Computed values

Pt6Ni2Al intermetallic (C2/m)
functional: hybrid DFT (HSE06)
remark: doubtful: it includes the strain energy of another functional's geometry
formation energy per atom: -0.54 eV/atom

Ag3Sn intermetallic (P6_3/mmc)
functional: PBEsol+D3
remark: doubtful: it includes the strain energy of another functional's geometry
formation energy per atom: -0.02 eV/atom
expt.: Ag3Sn (ε, Pmmn): formation enthalpy -16.7 kJ/mol (298 K, nominal composition Ag0.744Sn0.256, tin solution calorimetry)

chromium aluminum fluoride (CrAlF6) (R-3)
functional: DFT-PBEsol
formation energy per atom: -3.07 eV/atom

V4ZnC2S (P-6m2)
functional: DFT-PBEsol
formation energy per atom: -0.65 eV/atom

Hf3Cr3As2P (P-6)
functional: DFT-PBEsol
formation energy per atom: -0.75 eV/atom

Ca2MgAu intermetallic (P4/mmm)
functional: DFT-PBEsol
formation energy per atom: -0.43 eV/atom

platinum palladium selenide (PtPd4Se8) (R-3m)
functional: DFT-PBEsol
formation energy per atom: -0.24 eV/atom

In2Ga2S3Se3 (R3)
functional: r2SCAN+D3(BJ)
formation energy per atom: -0.65 eV/atom

Ge9C (Imm2)
functional: DFT (r2SCAN)
formation energy per atom: 0.21 eV/atom

KRbTiBrCl5 (Imm2)
functional: DFT-PBEsol
formation energy per atom: -1.83 eV/atom

scandium aluminum nitride (Sc7AlN8) (R-3m)
functional: DFT (r2SCAN)
formation energy per atom: -2.07 eV/atom

barium chromium copper fluoride (Ba4CrCuF12) (C2/m)
functional: hybrid DFT (HSE06)
formation energy per atom: -3.53 eV/atom

titanium molybdenum carbide (Ti4MoC5) (R-3m)
functional: DFT-PBEsol
formation energy per atom: -0.77 eV/atom

Ca4Ru4BC3 (I4mm)
functional: PET-MAD-S 1.6 (machine-learned potential)
formation energy per atom: -0.12 eV/atom

Hf2SeS3 (Pm)
functional: HSE06+D3(BJ)
formation energy per atom: -1.79 eV/atom

ScSiGeTaO8 (I-4m2)
functional: SevenNet-0+D3(BJ) (machine-learned potential)
formation energy per atom: -2.72 eV/atom